Calculated properties

r²SCAN predicts that the (100) Rh5Nb surface (Cmmm) (d_slab = 5.7 Å) has a work function φ of 4.73 eV. HISS predicts that the (101) Cr3W2V surface (P4/mmm) (d_slab = 11.2 Å) has a work function φ of 3.94 eV. PBEsol predicts that ZrHfC (P3m1) has a bulk modulus B0 of 132 GPa. HSE06 predicts that AgZrMg (P4/nmm) (remark: doubtful: it includes the strain energy of another functional's geometry) has a ΔEf of -0.15 eV/atom. r²SCAN gives a zinc substitutional on gallium (Zn_Ga) in Ga2Ba3Ge2 (Immm) (site fraction 1/10) an electronic density of states near the Fermi level (within about 0.4 eV) of 0.387 states/eV per atom. SevenNet-l3i5 (machine-learned potential) predicts that SnPtPd7 (Fmm2) has a ΔEf of -0.24 eV/atom. vdW-DF-cx gives the (100) Cu2BaSi surface (Pmmn) (d_slab = 12.5 Å) (remark: doubtful) an electronic density of states near the Fermi level (within about 0.2 eV) of 0.360 states/eV per atom. r2SCAN+D3(BJ)-ATM gives Lu substituting for Sr (10-fold site) in Sr3V2O8 (R-3m) (1 in 6) a total spin moment per cell of 1 μB and a largest local magnetic moment (spin contribution) of 0.724 μB. LDA gives the (110) surface of Ta4NbW (P4/mmm) (9.2 Å film) a work function φ of 4.91 eV. optPBE-vdW predicts that CrCu2S4 (P-42m) has a ΔEf of -0.50 eV/atom. r²SCAN gives the (100) PdPtCoV surface (I-4m2) (d_slab = 7.5 Å) (remark: doubtful: the cells may be in different spin or electronic states, so their differences needn't come from the stated change) an electronic density of states near the Fermi level (within about 0.2 eV) of 0.913 states/eV per atom, a spin polarisation in the vicinity of the Fermi level of -10.45 % and a largest local magnetic moment (spin contribution) of 1.876 μB. PBEsol+SOC gives Ga3AgCa2Ge4 (P-4m2) an electronic density of states near the Fermi level (within about 0.4 eV) of 0.333 states/eV per atom. r²SCAN predicts that a neutral Zn-on-Sn antisite (4-fold site) in CaZn2Sn2 (P4/nmm) (30-atom cell) has an electronic density of states near the Fermi level (within about 0.4 eV) of 0.230 states/eV per atom. vdW-DF3-opt2 gives a neutral nitrogen vacancy (V_N) (site 5 of 5) in NbTi5CN5 (P3m1) (48 atoms/cell) (remark: doubtful: the k-mesh, or the interpolation on it, may be too coarse) an electronic density of states near the Fermi level (within about 0.4 eV) of 0.400 states/eV per atom. AM05 gives LaLuO3 (P3m1) a V/N of 14.4 Å³/atom. HSE06 predicts that ordered In0.25Ga0.75As0.25P0.25Sb0.5 (I212121) has a computed energy gap of 0.63 eV.